We ran PET-OMat-S (machine-learned potential) on ordered MnSn0.5Si0.5 [P-6m2] and found that its shear modulus (Hill average) is 75.07 GPa, its Young's modulus (Hill average) is 189.3 GPa, its elastic constant C11 is 248.4 GPa, its elastic constant C12 is 85.14 GPa, its elastic constant C13 is 72.10 GPa and its elastic constant C33 is 235.0 GPa.
When the magnesium cadmium zinc oxide MgCd2Zn2O5 [R3m] is calculated with MACE-MPA-0 (machine-learned potential), the shear modulus (Hill average) is 30.71 GPa, the Young's modulus (Hill average) is 83.89 GPa, the elastic constant C11 is 152.6 GPa, the elastic constant C12 is 73.90 GPa, the elastic constant C13 is 73.43 GPa and the elastic constant C33 is 196.4 GPa.
We ran PET-OMAD-S (machine-learned potential) on ordered AlP0.5As0.5 [Cm] and found that its shear modulus (Hill average) is 38.66 GPa, its Young's modulus (Hill average) is 99.10 GPa, its Poisson's ratio (Hill average) is 0.282, its Vickers hardness (empirical estimate) is 5.837 GPa, its longitudinal speed of sound in a polycrystal is 6.439 km/s and its transverse speed of sound in a polycrystal is 3.549 km/s.
We ran MACE-MPA-0 (machine-learned potential) on the cobalt zinc telluride CoZnTe2 [P3m1] and found that its shear modulus (Hill average) is 14.55 GPa, its Young's modulus (Hill average) is 38.84 GPa, its elastic constant C11 is 54.02 GPa, its elastic constant C12 is 32.12 GPa, its elastic constant C13 is 24.23 GPa and its elastic constant C33 is 88.09 GPa.
We ran PET-OMat-S (machine-learned potential) on CoAu2Cu [C2/m] and found that its shear modulus (Hill average) is 32.69 GPa, its Young's modulus (Hill average) is 90.89 GPa, its Poisson's ratio (Hill average) is 0.390, its longitudinal speed of sound in a polycrystal is 3.570 km/s, its transverse speed of sound in a polycrystal is 1.514 km/s and its elastic Debye temperature is 206.5 K.
When the lithium cadmium fluoride LiCdF3 [Pm-3m] is calculated with DFT (PBE), the shear modulus (Hill average) is 15.59 GPa, the Young's modulus (Hill average) is 42.89 GPa, the elastic constant C11 is 113.8 GPa, the elastic constant C12 is 29.11 GPa and the elastic constant C44 is 6.77 GPa.
We ran PET-MAD-S 1.6+D3(BJ) (machine-learned potential) on AlBNSb [P-6m2] and found that its shear modulus (Hill average) is 28.37 GPa, its Young's modulus (Hill average) is 74.47 GPa, its elastic constant C11 is 333.5 GPa, its elastic constant C12 is 148.1 GPa, its elastic constant C13 is 4.57 GPa and its elastic constant C33 is 22.05 GPa.
We ran EAM (force field) on Fe7CoPtNi5 intermetallic [P4mm] and found that its shear modulus (Hill average) is 46.42 GPa, its Young's modulus (Hill average) is 125.6 GPa, its elastic constant C11 is 244.2 GPa, its elastic constant C12 is 60.13 GPa, its elastic constant C13 is 135.0 GPa and its elastic constant C33 is 146.5 GPa.
When Ta2Al3 intermetallic [P4/m] is calculated with PET-OMat-S (machine-learned potential), the shear modulus (Hill average) is 77.92 GPa, the Young's modulus (Hill average) is 197.3 GPa, the elastic constant C11 is 241.6 GPa, the elastic constant C12 is 91.18 GPa, the elastic constant C13 is 99.92 GPa and the elastic constant C33 is 202.1 GPa.
We ran PET-OMat-S (machine-learned potential) on hafnium(IV) nitride [Fd-3m] and found that its shear modulus (Hill average) is 79.04 GPa, its Young's modulus (Hill average) is 210.6 GPa, its elastic constant C11 is 278.0 GPa, its elastic constant C12 is 175.5 GPa, its elastic constant C44 is 105.7 GPa and its Poisson's ratio (Hill average) is 0.333.
When B2NP [Cm] is calculated with PET-OMat-S (machine-learned potential), the shear modulus (Hill average) is 145.0 GPa, the Young's modulus (Hill average) is 341.5 GPa, the highest zone-centre vibration of the computed cell is 986.2 cm⁻¹ and the energy relative to the R3m order is -8.774 meV/atom.
We ran PET-OMAD-S (machine-learned potential) on Pt2NCl [P-4m2] and found that its shear modulus (Hill average) is 21.83 GPa, its Young's modulus (Hill average) is 62.25 GPa, its elastic constant C11 is 194.6 GPa, its elastic constant C12 is 74.85 GPa, its elastic constant C13 is 123.6 GPa and its elastic constant C33 is 271.1 GPa.
We ran r2SCAN meta-GGA on hafnium disulfide [Fd-3m] and found that its shear modulus (Hill average) is 33.30 GPa, its Young's modulus (Hill average) is 81.57 GPa, its elastic constant C11 is 81.41 GPa, its elastic constant C12 is 33.41 GPa and its elastic constant C44 is 41.47 GPa.
We ran DFT (PBEsol) on the silver thallium sulfide AgTlS [Pnma] and found that its shear modulus (Hill average) is 12.88 GPa, its Young's modulus (Hill average) is 34.25 GPa, its Poisson's ratio (Hill average) is 0.330, its longitudinal speed of sound in a polycrystal is 2.472 km/s and its transverse speed of sound in a polycrystal is 1.246 km/s.
We ran PET-MAD-S 1.6 (machine-learned potential) on MgHg7S6Se2 [P3m1] and found that its shear modulus (Hill average) is 13.63 GPa, its Young's modulus (Hill average) is 37.63 GPa, its elastic constant C11 is 71.91 GPa, its elastic constant C12 is 46.74 GPa, its elastic constant C13 is 37.66 GPa and its elastic constant C33 is 82.06 GPa.
We ran DFT (PBEsol) on In2AsSb [P-4m2] (remark: doubtful) and found that its shear modulus (Hill average) is 21.25 GPa, its Young's modulus (Hill average) is 55.80 GPa, its elastic constant C11 is 79.89 GPa, its elastic constant C12 is 30.06 GPa, its elastic constant C13 is 39.16 GPa and its elastic constant C33 is 70.65 GPa.
Measurements on unstrained GaN (P63mc) find a shear modulus of 118 GPa, a Young's modulus of 294 GPa and a C11 of 390 GPa (298 K). Measurements on unstrained GaN (wurtzite, P63mc) find a C12 of 141 GPa (300 K), a C13 of 106 GPa (single crystal, bulk) and a C33 of 398 GPa (single crystal, bulk). We ran MACE-MPA-0 (machine-learned potential) on gallium nitride (on the lattice of AlN) and found that its shear modulus (Hill average) is 93.52 GPa, its Young's modulus (Hill average) is 246.6 GPa, its elastic constant C11 is 381.2 GPa, its elastic constant C12 is 188.8 GPa, its elastic constant C13 is 135.7 GPa and its elastic constant C33 is 359.3 GPa.
We ran PET-OMat-S (machine-learned potential) on the iridium platinum nickel silicide Ir2PtNiSi4 [Amm2] and found that its shear modulus (Hill average) is 70.31 GPa, its Young's modulus (Hill average) is 188.8 GPa, its Poisson's ratio (Hill average) is 0.343, its longitudinal speed of sound in a polycrystal is 5.054 km/s, its transverse speed of sound in a polycrystal is 2.473 km/s and its elastic Debye temperature is 346.9 K.
When lithium aluminum disulfide [P3m1] is calculated with DFT-LDA, the shear modulus (Hill average) is 18.96 GPa, the Young's modulus (Hill average) is 50.33 GPa, the elastic constant C11 is 90.26 GPa, the elastic constant C12 is 43.92 GPa and the elastic constant C13 is 27.66 GPa.
We ran SevenNet-l3i5 (machine-learned potential) on the cadmium zinc selenide Cd2ZnSe3 [I-4m2] and found that its shear modulus (Hill average) is 16.07 GPa, its Young's modulus (Hill average) is 43.39 GPa, its elastic constant C11 is 74.41 GPa, its elastic constant C12 is 27.82 GPa, its elastic constant C13 is 41.83 GPa and its elastic constant C33 is 62.05 GPa.
When the magnesium copper sulfide MgCu4S5 [R3m] is calculated with MACE-MPA-0 (machine-learned potential), the shear modulus (Hill average) is 17.18 GPa, the Young's modulus (Hill average) is 47.47 GPa, the elastic constant C11 is 96.06 GPa, the elastic constant C12 is 59.30 GPa, the elastic constant C13 is 46.27 GPa and the elastic constant C33 is 104.1 GPa.
We ran MACE-MPA-0 (machine-learned potential) on the magnesium mercury zinc oxide Mg2HgZnO4 [Amm2] and found that its shear modulus (Hill average) is 26.76 GPa, its Young's modulus (Hill average) is 73.20 GPa, its Poisson's ratio (Hill average) is 0.368, its longitudinal speed of sound in a polycrystal is 4.824 km/s, its transverse speed of sound in a polycrystal is 2.206 km/s and its elastic Debye temperature is 305.0 K.
We ran DFT-LDA on ordered Cd0.5Hg0.5Te [P-4m2] and found that its shear modulus (Hill average) is 15.34 GPa, its Young's modulus (Hill average) is 41.53 GPa, its elastic constant C11 is 72.31 GPa, its elastic constant C12 is 28.40 GPa, its elastic constant C13 is 41.10 GPa and its elastic constant C33 is 58.79 GPa.
When Sr3SnTi2O9 [P-3m1] is calculated with MACE-MPA-0 (machine-learned potential), the shear modulus (Hill average) is 95.81 GPa, the Young's modulus (Hill average) is 239.9 GPa, the elastic constant C11 is 288.6 GPa, the elastic constant C12 is 98.62 GPa, the elastic constant C13 is 98.38 GPa and the elastic constant C33 is 282.6 GPa.
When CdCuO2 [R3m] is calculated with MACE-MPA-0 (machine-learned potential), the shear modulus (Hill average) is 17.94 GPa, the Young's modulus (Hill average) is 50.77 GPa, the elastic constant C11 is 131.0 GPa, the elastic constant C12 is 85.42 GPa, the elastic constant C13 is 73.28 GPa and the elastic constant C33 is 175.9 GPa.
When TaWCN [Pmm2] is calculated with SevenNet-l3i5 (machine-learned potential), the shear modulus (Hill average) is 143.4 GPa, the Young's modulus (Hill average) is 372.6 GPa, the Poisson's ratio (Hill average) is 0.299, the longitudinal speed of sound in a polycrystal is 5.740 km/s, the transverse speed of sound in a polycrystal is 3.075 km/s and the elastic Debye temperature is 464.1 K.
When the platinum palladium silicide PtPdSi [F-43m] is calculated with SevenNet-0 (machine-learned potential), the shear modulus (Hill average) is 40.47 GPa, the Young's modulus (Hill average) is 112.9 GPa, the elastic constant C11 is 228.3 GPa, the elastic constant C12 is 155.2 GPa, the elastic constant C44 is 43.32 GPa and the Poisson's ratio (Hill average) is 0.395.
When the scandium yttrium nitride ScYN2 [P4/mmm] is calculated with DFT (PBE), the shear modulus (Hill average) is 133.2 GPa, the Young's modulus (Hill average) is 318.4 GPa, the elastic constant C11 is 352.9 GPa, the elastic constant C12 is 77.52 GPa, the elastic constant C13 is 90.01 GPa and the elastic constant C33 is 346.3 GPa.
We ran DFT (PBEsol) on half-Heusler LuNiBi and found that its shear modulus (Hill average) is 58.22 GPa, its Young's modulus (Hill average) is 145.3 GPa, its elastic constant C11 is 189.2 GPa, its elastic constant C12 is 49.48 GPa, its elastic constant C44 is 51.53 GPa and its Poisson's ratio (Hill average) is 0.248.
When LaScSb2O6 [R3m] is calculated with DFT (PBE), the shear modulus (Hill average) is 17.10 GPa, the Young's modulus (Hill average) is 47.07 GPa, the Poisson's ratio (Hill average) is 0.377, the longitudinal speed of sound in a polycrystal is 4.279 km/s and the transverse speed of sound in a polycrystal is 1.904 km/s.
When Mn2Fe3 intermetallic [Fmmm] is calculated with MEAM (force field), the shear modulus (Hill average) is 71.98 GPa, the Young's modulus (Hill average) is 187.7 GPa, the Poisson's ratio (Hill average) is 0.304, the longitudinal speed of sound in a polycrystal is 5.752 km/s, the transverse speed of sound in a polycrystal is 3.055 km/s and the elastic Debye temperature is 444.6 K.
We ran MACE-MPA-0 (machine-learned potential) on Pb4Sn3Te7 [C2/m] and found that its shear modulus (Hill average) is 20.33 GPa, its Young's modulus (Hill average) is 51.62 GPa, its Poisson's ratio (Hill average) is 0.270, its longitudinal speed of sound in a polycrystal is 2.994 km/s, its transverse speed of sound in a polycrystal is 1.682 km/s and its elastic Debye temperature is 171.5 K.